Calculated properties

Formula  Case  Functional  Work function Φ [eV]
Ti<sub>4</sub>Nb<sub>3</sub>Pt<sub>2</sub> intermetallic  film, in (10-10) orientation,, approximately 8 Å thick, indexed in the ordered unit cell, with Pd on the outermost Pt sites  rev-vdW-DF2  3.9